Crystal	Symmetry	Case	Method	Remark	Result
NbTiMoCo	No. 99	lattice fixed to that of HfTiMoCo	DFT (PBEsol)	-	electronic density of states near the Fermi level (within about 0.2 eV) 0.861 states/eV per atom; mean Fermi velocity ⟨v$_{F}$⟩ 2.420 10⁵ m/s
Ag$_{3}$CuAl$_{4}$	No. 47	-	MS1	-	electronic density of states near the Fermi level (within about 0.2 eV) 0.347 states/eV per atom
CoPd5C2	C2	-	r²SCAN+rVV10	-	electronic density of states near the Fermi level (within about 0.2 eV) 0.490 states/eV per atom
NbV$_{2}$Ge	No. 40	-	r²SCAN+D3(BJ)	-	electronic density of states near the Fermi level (within about 0.2 eV) 1.214 states/eV per atom
ScTiP$_{2}$	No. 166	-	PBEsol+SOC	-	electronic density of states near the Fermi level (within about 0.2 eV) 0.504 states/eV per atom; mean Fermi velocity ⟨v$_{F}$⟩ 4.390 10⁵ m/s
V$_{4}$ZnC$_{2}$As	No. 187	ε_[11$\bar{2}$0] = -0.75%, uniaxial	r²SCAN+D3(BJ)-ATM	-	electronic density of states near the Fermi level (within about 0.2 eV) 0.505 states/eV per atom; strain energy E$_{s}$ 0.566 meV per atom; tension-positive uniaxial stress -2.195 GPa
Hf$_{4}$Co	No. 72	-	r2SCAN meta-GGA	-	electronic density of states near the Fermi level (within about 0.2 eV) 0.936 states/eV per atom
RhRu$_{6}$Pt	No. 187	-	rVV10	-	electronic density of states near the Fermi level (within about 0.2 eV) 1.009 states/eV per atom
Ca$_{2}$In	No. 63	at 1.5 gigapascals	r2SCAN meta-GGA	doubtful	electronic density of states near the Fermi level (within about 0.2 eV) 0.653 states/eV per atom
HfSeTe	No. 156	-	DFT-LDA	-	electronic density of states near the Fermi level (within about 0.2 eV) 0.268 states/eV per atom; mean Fermi velocity ⟨v$_{F}$⟩ 4.634 10⁵ m/s
Ir3Al	I4/mcm	+1% biaxial strain in the (001) plane	DFT (PBEsol)	-	electronic density of states near the Fermi level (within about 0.2 eV) 0.807 states/eV per atom; strain energy E$_{s}$ 3.623 meV per atom; average in-plane stress (tensile positive) 3.965 GPa
ordered W$_{1.5}$Mo$_{0.5}$Si	No. 42	lattice fixed to that of Ta$_{3}$MoSi$_{2}$	DFT-LDA	-	electronic density of states near the Fermi level (within about 0.2 eV) 0.691 states/eV per atom
TaMoS$_{2}$Se$_{2}$	No. 160	-	vdW-DF-cx	-	electronic density of states near the Fermi level (within about 0.2 eV) 0.440 states/eV per atom
VMoP$_{2}$	No. 194	-	LDA (VWN)	-	electronic density of states near the Fermi level (within about 0.2 eV) 0.542 states/eV per atom
NiTaF$_{6}$	No. 225	lattice fixed to that of PdTaF$_{6}$	r2SCAN meta-GGA	-	electronic density of states near the Fermi level (within about 0.2 eV) 1.605 states/eV per atom; spin polarization P close to the Fermi level -69.90 %; max. atomic spin moment m$_{s}$ 1.081 μ_B
ordered Cd$_{0.5}$Zn$_{0.5}$S	No. 123	-	DFT (PBEsol)	-	electronic density of states near the Fermi level (within about 0.2 eV) 0.212 states/eV per atom; mean Fermi velocity ⟨v$_{F}$⟩ 3.383 10⁵ m/s; G$_{Hill}$ 40.93 GPa; VRH-averaged elastic modulus E 106.7 GPa; elastic stiffness c11 145.3 GPa; elastic stiffness c12 63.31 GPa
WTe$_{3}$	No. 63	lattice fixed to that of NbTe$_{3}$	HISS+SOC	-	electronic density of states near the Fermi level (within about 0.2 eV) 0.352 states/eV per atom
BaIrPb	No. 129	-	optB86b-vdW	-	electronic density of states near the Fermi level (within about 0.2 eV) 0.774 states/eV per atom
MoRu$_{2}$	No. 12	ε_[100] = +3%, uniaxial	WC	-	electronic density of states near the Fermi level (within about 0.2 eV) 0.850 states/eV per atom
CoNiPt$_{2}$	No. 187	lattice fixed to that of CoNiCu$_{2}$	DFT-LDA	-	electronic density of states near the Fermi level (within about 0.2 eV) 1.091 states/eV per atom; spin polarization P close to the Fermi level -54.61 %; max. atomic spin moment m$_{s}$ 1.652 μ_B
CuZn	Pmmn	-	r2SCAN meta-GGA	-	electronic density of states near the Fermi level (within about 0.2 eV) 0.256 states/eV per atom
LaCoSn6	P4/mmm	at 0.5 GPa	DFT (PBEsol)	-	electronic density of states near the Fermi level (within about 0.2 eV) 0.800 states/eV per atom
TaPtNi2	P4/mmm	-	r2SCAN meta-GGA	-	electronic density of states near the Fermi level (within about 0.2 eV) 1.156 states/eV per atom; mean Fermi velocity ⟨v$_{F}$⟩ 2.049 10⁵ m/s; G$_{Hill}$ 60.22 GPa; VRH-averaged elastic modulus E 167.4 GPa; elastic stiffness c11 384.8 GPa; elastic stiffness c12 181.3 GPa
PbGe4	R-3m	on the lattice of SnGe4	DFT (PBEsol)	-	electronic density of states near the Fermi level (within about 0.2 eV) 0.253 states/eV per atom
TiMo$_{4}$Al	No. 12	ε_[001] = +0.75%, uniaxial	BEEF-vdW	-	electronic density of states near the Fermi level (within about 0.2 eV) 0.835 states/eV per atom
MgCoIrSn	No. 216	biaxially strained by +3% in the (110) plane, cell otherwise fixed	vdW-DF-cx	-	electronic density of states near the Fermi level (within about 0.2 eV) 0.502 states/eV per atom; mean Fermi velocity ⟨v$_{F}$⟩ 3.911 10⁵ m/s; spin polarization P close to the Fermi level 39.77 %; max. atomic spin moment m$_{s}$ 0.411 μ_B
Pt3Mn4	R3	-	r²SCAN+rVV10	not the ground state	electronic density of states near the Fermi level (within about 0.2 eV) 0.588 states/eV per atom; spin polarization P close to the Fermi level -40.59 %; max. atomic spin moment m$_{s}$ 4.053 μ_B
V3FeAl2C2	P3m1	-	DFT (PBEsol)	-	electronic density of states near the Fermi level (within about 0.2 eV) 0.538 states/eV per atom; spin polarization P close to the Fermi level -12.61 %; max. atomic spin moment m$_{s}$ 1.389 μ_B
SmNiSi	No. 109	-	DFT (PBEsol)	-	electronic density of states near the Fermi level (within about 0.2 eV) 3.688 states/eV per atom; spin polarization P close to the Fermi level 82.15 %; max. atomic spin moment m$_{s}$ 5.442 μ_B
Zr3MoC4	I4/mmm	-	MS1	-	electronic density of states near the Fermi level (within about 0.2 eV) 0.347 states/eV per atom
Pt$_{4}$Cu$_{3}$Ag$_{2}$	No. 44	-	r2SCAN meta-GGA	-	electronic density of states near the Fermi level (within about 0.2 eV) 0.665 states/eV per atom
Lu$_{2}$ScO$_{2}$	No. 139	-	HSE06 hybrid DFT	-	electronic density of states near the Fermi level (within about 0.2 eV) 0.557 states/eV per atom